compound & space group & case & experiment & theory & result \\
\hline
tetragonal ordered Ta$_{0.5}$Nb$_{0.5}$Ru$_3$ & P4/mmm & biaxially strained by -1.6% in the (001) plane & - & DFT (LDA) & a 3.761 Å; unit-cell parameter c 7.781 Å; density ρ 13.28 g/cm³; avg. NN distance r$_{NN}$ 2.659 Å; minimum first-shell distance around Nb 2.659 Å; distance from Nb to its farthest first-shell neighbor 2.705 Å \\
tetragonal AgCuSn & I4mm & under an applied pressure of 8 GPa & - & DFT-r2SCAN & a 3.450 Å; unit-cell parameter c 8.316 Å; density ρ 9.732 g/cm³; avg. NN distance r$_{NN}$ 2.719 Å; minimum first-shell distance around Sn 2.693 Å; distance from Sn to its farthest first-shell neighbor 2.846 Å \\
cubic niobium-tin (Nb$_3$Sn) & Pm$\bar{3}$m & under an applied pressure of 6 GPa & Nb3Sn (Pm-3n) at ambient pressure: density 8.91 g/cm³ (x-ray lattice parameters) & DFT-r2SCAN & a 4.165 Å; density ρ 9.135 g/cm³; avg. NN distance r$_{NN}$ 2.945 Å; minimum first-shell distance around Nb 2.945 Å; distance from Nb to its farthest first-shell neighbor 2.945 Å; volumetric strain -3.306 % \\
cubic MgTe$_8$Y$_4$Zn & F$\bar{4}$3m & under an applied pressure of 0.5 GPa & - & DFT-PBE & a 12.43 Å; density ρ 5.066 g/cm³; avg. NN distance r$_{NN}$ 2.838 Å; mean first-shell distance at the Te site 2.936 Å \\